Computed values

We ran DFT (r2SCAN) on Mn3Ni2 (P4/mmm) and found that its rms displacement at 298 K (Mn, c) is 0.079 Å, its rms displacement at 298 K (Mn, perpendicular to c) is 0.071 Å, its rms displacement at 298 K (Ni, c) is 0.073 Å and its rms displacement at 298 K (Ni, perpendicular to c) is 0.068 Å.
We ran DFT (r2SCAN) on Na5Tm4Si4O16F (I-4, #82) and found that its rms displacement along one axis at 298 K (Na) is 0.121 Å, its rms displacement along one axis at 298 K (Tm) is 0.065 Å, its rms displacement along one axis at 298 K (Si) is 0.063 Å, its rms displacement along one axis at 298 K (O) is 0.086 Å and its rms displacement along one axis at 298 K (F) is 0.097 Å.
We ran DFT (r2SCAN) on La3CuSnS7 (P63, #173) and found that its mean longitudinal polar phonon is 30 meV.
We ran DFT (r2SCAN) on LuBi2O4Br (P4/mmm, #123) (calculated at 300 K) and found that its lattice thermal conductivity within one 100 nm grain (a) is 6.2 W/(m K), its lattice thermal conductivity within one 100 nm grain (b) is 6.2 W/(m K) and its lattice thermal conductivity within one 100 nm grain (c) is 0.82 W/(m K).
We ran r2SCAN+rVV10 and r2SCAN on BaSiAs2 (I-42d, #122) and found that its electron Frohlich coupling is 0.640, its electron polaron binding is 14 meV, its electron polaron mass is 0.46 m_e, its hole Frohlich coupling is 0.587, its hole polaron binding is 13 meV and its hole polaron mass is 0.41 m_e.
When holes in BaSrTe4 (P4/nbm, #125) is calculated with r2SCAN+SOC (remark: The undoped crystal's own electrons and holes change the coefficient by 10 μV/K or more up to 10¹⁸ per cm³ at 600 K and up to 10¹⁹ at 900 K, and the second set's often at heavier doping and lower temperature too. Those values hang on the gap, and on giving electrons and holes the same relaxation time. r2SCAN usually makes a gap too narrow. HSE06 gives these bands a gap of 0.94 eV), the Seebeck coefficient at 600 K (doping 1e+18 per cm³) is 423 μV/K, the Seebeck coefficient at 600 K (doping 1e+19 per cm³) is 306 μV/K, the Seebeck coefficient at 600 K (doping 1e+20 per cm³) is 133 μV/K and the Seebeck coefficient at 600 K (doping 1e+21 per cm³) is 45 μV/K.
When NdSbO4 (P21/c, #14) is calculated with DFT (r2SCAN), the percent change of axes for 1 percent of volume (a) is 0.50, the percent change of axes for 1 percent of volume (b) is 0.23 and the percent change of axes for 1 percent of volume (c) is 0.29.
When holes in Lu2MoO6 (C2/c) is calculated with r2SCAN+SOC, the highest power factor over relaxation time (300 K) is 7.4 ×10¹⁰ W/(m K² s), the highest power factor over relaxation time (600 K) is 9.7 ×10¹⁰ W/(m K² s) and the highest power factor over relaxation time (900 K) is 11 ×10¹⁰ W/(m K² s).
When Mg2ZnTeO6 (R3) (at 600 K) is calculated with DFT (r2SCAN), the median free path (heat carriers) is 23 nm, the median speed (heat carriers) is 3.7 km/s and the median lifetime (heat carriers) is 5.5 ps.
We ran r2SCAN+U on CsFe(SO4)2 (P-3, #147) (calculated at 300 K) and found that its lattice thermal conductivity (a) is 2.0 W/(m K), its lattice thermal conductivity (b) is 2.0 W/(m K) and its lattice thermal conductivity (c) is 0.75 W/(m K).
We ran r2SCAN+rVV10 on InPSe3S (P1, #1) and found that its mean phonon frequency (In) is 119 cm-1, its mean phonon frequency (P) is 382 cm-1, its mean phonon frequency (Se) is 139 cm-1 and its mean phonon frequency (S) is 241 cm-1.
We ran DFT (r2SCAN) on Sr2ZrGeO6 (Fm-3m, #225) (remark: has imaginary modes) and found that its electronic permittivity is 4.09, its refractive index is 2.02, its birefringence is 0.000, its reflectance below the gap is 0.114, its electronic polarisability is 15.1 Å³ per formula unit and its highest polar longitudinal frequency is 770 cm-1.
When holes in PbSb2O6-type CaSb2O6 (P-31m, #162) is calculated with r2SCAN+SOC, the Seebeck coefficient at 600 K (doping 1e+18 per cm³) is 853 μV/K, the Seebeck coefficient at 600 K (doping 1e+19 per cm³) is 655 μV/K, the Seebeck coefficient at 600 K (doping 1e+20 per cm³) is 457 μV/K and the Seebeck coefficient at 600 K (doping 1e+21 per cm³) is 263 μV/K.
We ran DFT (r2SCAN) on ZrNF (P21/c, #14) and found that its vibrational free energy (50 K) is 65 meV/atom, its vibrational free energy (100 K) is 64 meV/atom, its vibrational free energy (200 K) is 55 meV/atom, its vibrational free energy (298 K) is 38 meV/atom, its vibrational free energy (600 K) is -48 meV/atom and its vibrational free energy (1000 K) is -218 meV/atom.
We ran HSE06+SOC on holes in alpha-BeI2 (Ibam) and found that its Seebeck coefficient at 900 K (doping 1e+18 per cm³) is 702 μV/K, its Seebeck coefficient at 900 K (doping 1e+19 per cm³) is 504 μV/K, its Seebeck coefficient at 900 K (doping 1e+20 per cm³) is 312 μV/K and its Seebeck coefficient at 900 K (doping 1e+21 per cm³) is 146 μV/K.
When Mg3Al2N4 (C2/c, #15) is calculated with DFT (r2SCAN), the rms displacement along one axis at 298 K (Mg) is 0.078 Å, the rms displacement along one axis at 298 K (Al) is 0.060 Å and the rms displacement along one axis at 298 K (N) is 0.067 Å.